crystal & space group & method & result & experiment \\
\hline
Sr2SeS & No. 227 & r2SCAN+rVV10 & density 4.13 g/cm³; energy above competing phases 6 meV/atom; cohesive energy 4.85 eV/atom & - \\
Tl2MoF6 & No. 139 & r2SCAN+U & theoretical least direct gap 2.11 eV & - \\
K2SiH7 & R-3m & PBE & density 1.47 g/cm³; energy above competing phases 16 meV/atom; cohesive energy 2.36 eV/atom & - \\
NiSb2O6 & P42/mnm & r2SCAN & volume 11.1 Å³ per atom & - \\
RbAu4In6 & No. 187 & PBE & density 9.56 g/cm³; energy above competing phases -8 meV/atom; cohesive energy 2.71 eV/atom; states at Fermi level 0.36 per eV per atom & - \\
ThO(CN2) & No. 12 & r2SCAN & density 6.39 g/cm³; cohesive energy 6.92 eV/atom & - \\
rock-salt CsI & - & r2SCAN+U & formation energy -1.77 eV per atom & CsI (B2, Pm-3m): formation enthalpy = -336.7 kJ/mol (298 K) \\
MgCd2ZnPo4 & I-42m & r2SCAN+rVV10 & volume 35.6 Å³ per atom & - \\